Calculations on Cd_Al in tialite (Al₂O₅Ti) (1 in 12) with GGA-PBEsol yield a net spin moment of the cell of 1 μB and a largest spin moment on one atom of 0.180 μB.